{"compound": "Cu2HgSnS2TeSe", "space_group": "Cm", "method": "r2SCAN+SOC", "remark": "doubtful: it includes the strain energy of another functional's geometry", "E_f [eV atom⁻¹]": -0.3}